| formula | space group | system | functional | remark | result |
|---|---|---|---|---|---|
| Ga<sub>4</sub>AsPSb<sub>2</sub> | P-4m2 | +2.25% [110]/[001] shear strain | MACE-MPA-0+D3(BJ) (machine-learned potential) | - | ΔE vs. the undeformed cell 1.784 meV per atom; shear component of the stress tensor 1.020 GPa |
| Mg<sub>2</sub>Zn<sub>3</sub>O<sub>5</sub> | Imm2 | uniaxial strain ε = +1% along [100] | MACE-MPA-0 (machine-learned potential) | - | ΔE vs. the undeformed cell 0.465 meV per atom; applied uniaxial stress (σ > 0 for tension) 1.194 GPa |
| Ba<sub>2</sub>TiOF<sub>6</sub> | Cc | under uniaxial strain of +3% in the [010] direction, other dimensions fixed | PET-OMat-S (machine-learned potential) | - | ΔE vs. the undeformed cell 3.494 meV per atom; applied uniaxial stress (σ > 0 for tension) 2.221 GPa |
| Al<sub>2</sub>PAs | R3m | (0001) biaxial strain, ε = -2.4% | GGA-PBE | - | ΔE vs. the undeformed cell 14.09 meV per atom; avg. in-plane stress (+ = tension) -4.340 GPa |
| AlGaZnO<sub>4</sub> | R3m | under uniaxial strain of +3% in the [11-20] direction, other dimensions fixed | GGA-PBE | - | ΔE vs. the undeformed cell 6.969 meV per atom; applied uniaxial stress (σ > 0 for tension) 7.130 GPa |
| Ti<sub>3</sub>MoSi<sub>4</sub> | Pm | uniaxial strain ε = +2% along [010] | PET-MAD-S 1.6 (machine-learned potential) | - | ΔE vs. the undeformed cell 2.864 meV per atom; applied uniaxial stress (σ > 0 for tension) 3.199 GPa |
| WAl4 | Cm | +1% uniaxial strain along [001] | PET-OMAD-S (machine-learned potential) | - | ΔE vs. the undeformed cell 0.960 meV per atom; applied uniaxial stress (σ > 0 for tension) 1.892 GPa |
| Cr3Si-type Nb<sub>3</sub>Sb | - | (001) biaxial strain, ε = -2.4% | LDA | - | ΔE vs. the undeformed cell 26.87 meV per atom; avg. in-plane stress (+ = tension) -10.57 GPa |
| TlAlSSe | R3m | (0001) biaxial strain, ε = +1.5% | r²SCAN | - | ΔE vs. the undeformed cell 3.653 meV per atom; avg. in-plane stress (+ = tension) 1.776 GPa |
| Hg<sub>2</sub>ZnTe<sub>3</sub> | C2 | (100) biaxial strain, ε = -2% | PET-OMat-S (machine-learned potential) | - | ΔE vs. the undeformed cell 2.219 meV per atom; avg. in-plane stress (+ = tension) -0.571 GPa |
| LiC | Immm | (001) biaxial strain, ε = +3% | PBE+D3(BJ) | - | ΔE vs. the undeformed cell 8.255 meV per atom; avg. in-plane stress (+ = tension) 3.651 GPa |
| Co<sub>2</sub>NiSn<sub>2</sub>S<sub>2</sub> | C2/m | (001) in-plane biaxial strain of -2.25%, no out-of-plane cell relaxation | MACE-MPA-0 (machine-learned potential) | - | ΔE vs. the undeformed cell 13.01 meV per atom; avg. in-plane stress (+ = tension) -6.331 GPa |
| Ce3ZrO8 | C2/c | +2.4% biaxial strain in the (010) plane | PET-OMat-S (machine-learned potential) | - | ΔE vs. the undeformed cell 14.72 meV per atom; avg. in-plane stress (+ = tension) 6.933 GPa |
| Al3PAsSb | P3m1 | +0.75% shear strain between [0001] and [11-20] | r²SCAN | - | ΔE vs. the undeformed cell 0.153 meV per atom; shear component of the stress tensor 0.272 GPa |
| zinc-blende SiGe | F-43m | -1.5% biaxial strain in the (001) plane | GFN1-xTB (tight binding) | - | ΔE vs. the undeformed cell 3.911 meV per atom; avg. in-plane stress (+ = tension) -1.829 GPa |
| monoclinic hafnium(IV) oxide | P2<sub>1</sub>/c | (001) biaxial strain, ε = +1.5% | PET-MAD-S 1.6+D3(BJ) (machine-learned potential) | - | ΔE vs. the undeformed cell 6.636 meV per atom; avg. in-plane stress (+ = tension) 6.172 GPa |
| NaLaZr2O6 | Imm2 | +3.6% biaxial strain in the (001) plane | SevenNet-0 (machine-learned potential) | - | ΔE vs. the undeformed cell 23.55 meV per atom; avg. in-plane stress (+ = tension) 7.165 GPa |
| Sc2Ge2Se2S3 | P3m1 | -0.5% biaxial strain in the (0001) plane | GGA-PBEsol | doubtful: it includes the strain energy of another functional's geometry | ΔE vs. the undeformed cell -3.357 meV per atom |
| Sn<sub>2</sub>SeTe | R-3m | under uniaxial strain of +4.5% in the [1-100] direction, other dimensions fixed | LDA | - | ΔE vs. the undeformed cell 15.72 meV per atom; applied uniaxial stress (σ > 0 for tension) 3.778 GPa |
| SnGe | F-43m | (001) biaxial strain, ε = -3% | GFN1-xTB (tight binding) | - | ΔE vs. the undeformed cell 11.42 meV per atom; avg. in-plane stress (+ = tension) -2.214 GPa |
| SnGa<sub>2</sub>O<sub>4</sub> | Ama2 | +2.25% [001]/[100] shear strain | LDA | - | ΔE vs. the undeformed cell 0.855 meV per atom; shear component of the stress tensor 0.844 GPa |
| Ru<sub>2</sub>PtNiGe<sub>4</sub> | Pm | uniaxial strain ε = +1% along [100] | MACE-MPA-0 (machine-learned potential) | - | ΔE vs. the undeformed cell 0.516 meV per atom; applied uniaxial stress (σ > 0 for tension) 1.077 GPa |
| SnSi<sub>4</sub> | R3m | (0001) biaxial strain, ε = -0.75% | GGA-PBEsol | - | ΔE vs. the undeformed cell 1.268 meV per atom; avg. in-plane stress (+ = tension) -1.214 GPa |
| ScGeBi3Se7 | P3m1 | +5.4% shear strain between [0001] and [11-20] | rev-vdW-DF2 | doubtful: the cell may not be fully relaxed | ΔE vs. the undeformed cell 3.963 meV per atom; shear component of the stress tensor 0.821 GPa |
| MoCu5 | R-3c | +1.5% biaxial strain in the (0001) plane | PET-MAD-S 1.6 (machine-learned potential) | - | ΔE vs. the undeformed cell 5.668 meV per atom; avg. in-plane stress (+ = tension) 4.824 GPa |
| InOBr (indium oxide bromide) | Pmmn | under uniaxial strain of +4.5% in the [010] direction, other dimensions fixed | PBE+D3(BJ) | - | ΔE vs. the undeformed cell 12.10 meV per atom; applied uniaxial stress (σ > 0 for tension) 3.898 GPa |
| LaCu<sub>2</sub> | P6/mmm | (11-20) in-plane biaxial strain of -1.5%, no out-of-plane cell relaxation | PET-OMat-S (machine-learned potential) | - | ΔE vs. the undeformed cell 4.166 meV per atom; avg. in-plane stress (+ = tension) -2.182 GPa |
| Sn<sub>4</sub>Ge<sub>7</sub>Si | P3m1 | (0001) biaxial strain, ε = -1.6% | GFN1-xTB (tight binding) | - | ΔE vs. the undeformed cell 4.593 meV per atom; avg. in-plane stress (+ = tension) -1.578 GPa |
| W<sub>4</sub>S<sub>5</sub>Se<sub>3</sub> | Pm | (001) biaxial strain, ε = +1% | PET-OMAD-S+D3(BJ) (machine-learned potential) | - | ΔE vs. the undeformed cell 3.145 meV per atom; avg. in-plane stress (+ = tension) 2.857 GPa |
| CuAu-ordered Ga2SbAs | P-4m2 | +3.38% shear strain between [110] and [001] | GGA-PBEsol | - | ΔE vs. the undeformed cell 3.856 meV per atom; shear component of the stress tensor 1.443 GPa |
| Ba<sub>2</sub>TiSnO<sub>6</sub> | P4/mmm | (110) biaxial strain, ε = -1% | GGA-PBEsol | - | ΔE vs. the undeformed cell 3.059 meV per atom; avg. in-plane stress (+ = tension) -3.474 GPa |
| Ti<sub>5</sub>SnN<sub>6</sub> | C2/m | (001) biaxial strain, ε = +4.5% | PET-MAD-S 1.6 (machine-learned potential) | - | ΔE vs. the undeformed cell 59.85 meV per atom; avg. in-plane stress (+ = tension) 20.07 GPa |